Computed values

With r2SCAN, we obtain for Ta2Mn (I4/mmm) a computed VBM–CBM gap of 0.00 eV.

With HSE06, we obtain for AlGa3Se4Te2 (Cm) a mass density of 4.767 g cm⁻³, an average nearest-neighbor distance of 2.420 Å, a unit cell dimension a of 13.09 Å, a b of 4.013 Å, a unit-cell parameter c of 11.77 Å and a conventional unit cell angle β of 114.5 °.

With r2SCAN, we obtain for Li2GaAlO4 (I-4) an E_f of -2.62 eV atom⁻¹.

Calculations on Ba3MoO6 (C2/m) (+1% equibiaxial strain in (010)) with r2SCAN (remark: without LO-TO splitting) yield a highest phonon wavenumber at q = 0 (without LO–TO splitting) of 753 cm^-1.

With r2SCAN, we obtain for Sc2InAlN4 (Pm) (+2% [010] uniaxial strain, lateral dimensions fixed) an E_strain of 4.186 meV/atom and a uniaxial stress σ (positive in tension) of 4.889 GPa.

With HSE06, we obtain for ZrSc3Au4 (I4mm) an E_f of -0.60 eV atom⁻¹.

With HISS, we obtain for TaRuNiCu (Pmmm) (-2.4% equibiaxial strain in (001)) a mean atomic volume of 12.7 Å3/atom.

With HSE12s, we obtain for 2H-Au (under uniaxial strain of +1% in the [11-20] direction) (remark: doubtful: the k-mesh, or the interpolation on it, may be too coarse) an E_strain of -0.060 meV/atom and a uniaxial stress σ (positive in tension) of 0.164 GPa.